DFT results

a single Ru adatom at a close-packed step of Ta(110) | DFT (PBEsol) | distance to the nearest Ta atom (at the step's foot): 2.38 Å | Bader charge (at the step's foot): -0.99 e | magnitude of its Hirshfeld spin moment (at the step's foot): 0.00 μB
lone Nb atom on otherwise adsorbate-free θ-TaN(0001) with Ta as the outermost layer | rev-vdW-DF2 | distance to the nearest Ta atom (at the easiest hop's saddle): 2.60 Å | height above the clean surface's outermost atom (at the easiest hop's saddle): 2.07 Å | Bader charge (at the easiest hop's saddle): 0.04 e | magnitude of its Hirshfeld spin moment (at the easiest hop's saddle): 1.21 μB